First-principles data

Formula & Space group & System & Functional & Result \\
\hline
HfAuZn2 & P4/mmm & - & r²SCAN & unsigned quadrupole coupling constant (QCC) of Au 99.4 MHz; highest ν_NQR(Au) 49.7 MHz \\
SrFePtO6 & P312, #149 & - & r²SCAN shifted to the HSE06 gap & n∞ 3.57; electronic dielectric constant 13.5; real part of the complex refractive index at 589 nm 2.49; optical anisotropy Δn in the long-wavelength limit 2.086; birefringence (λ = 589 nm) 1.686; optical absorption edge at 1 μm⁻¹ (direct transitions only) 0.84 eV \\
AuInP2 & C2/m & 197Au Mössbauer spectrum & r²SCAN & quadrupole splitting (QS) at the Au site -3.95 mm/s; EFG tensor eigenvalue Vzz for Au -36.9 ×10²¹ V/m²; EFG asymmetry parameter η at the Au site 0.23 \\
As2TeSe2 & C2/m, #12 & manganese incorporated on the arsenic sublattice, on the 4i (0.3, 0, 0.86) site & HSE06 & charge-state transition level (0/-) referenced to the VBM 0.07 eV; charge-state transition level (0/-) under the CBM 0.92 eV \\
IrPdZn5 & P4/mmm, #123 & - & r²SCAN & EFG tensor eigenvalue Vzz for Ir 0.53 ×10²¹ V/m²; EFG asymmetry parameter η at the Ir site 0.00; unsigned quadrupole coupling constant (QCC) of Ir 10.4 MHz; highest ν_NQR(Ir) 5.18 MHz \\
La2ZnIrO6 & R-3 & 193Ir Mössbauer spectrum & r²SCAN & quadrupole splitting (QS) at the Ir site -4.44 mm/s; EFG tensor eigenvalue Vzz for Ir -26.4 ×10²¹ V/m²; EFG asymmetry parameter η at the Ir site 0.76 \\
Ni5Pt & Amm2 & - & r²SCAN & EFG tensor eigenvalue Vzz for Pt -10.6 ×10²¹ V/m²; EFG asymmetry parameter η at the Pt site 0.21 \\
La2CoSb4 & P-4m2 & - & r²SCAN with spin–orbit coupling & La orbital moment for magnetization along the b axis -0.005 μ_B; Co orbital moment for magnetization along the b axis 0.100 μ_B \\
Sr2AgIrO6 & P-1, #2 & - & r²SCAN & critical temperature for antiferromagnetic order 103 K; spin-wave velocity along the fastest direction 16 km s⁻¹ \\
YPt2O6 & P-31m & - & HSE06 & magnitude of the largest O magnetic moment within atomic spheres 0.37 μ_B; magnitude of the largest Pt magnetic moment within atomic spheres 0.18 μ_B \\
V2MoO8(010) (Cmm2)/GaP(110) (F-43m) & - & - & r²SCAN+rVV10 & interface dipole potential 1.61 eV \\
Pd–H-terminated diamond(100) interface & - & - & r²SCAN & interface energy per unit area 1.65 J m-2 \\